tetragonal LiFeAs (space group P4/nmm, tetragonal) by LAK → density of states within about 0.2 eV of the Fermi energy 0.491 states/eV per atom, spin polarization near E$_{F}$ -5.92 %, maximum local spin moment 2.417 μ_B
B1 InAs by GGA-PBEsol → density of states within about 0.2 eV of the Fermi energy 0.563 states/eV per atom, mean Fermi speed 8.488 10⁵ m/s
SnGe7 (space group P-43m) by GGA-PBEsol (remark: doubtful) → density of states within about 0.2 eV of the Fermi energy 0.035 states/eV per atom
rhombohedral NiCu$_{2}$Al$_{2}$ (space group R3m, rhombohedral), cell parameters taken from AgCu$_{2}$Al$_{2}$ by r²SCAN → density of states within about 0.2 eV of the Fermi energy 0.486 states/eV per atom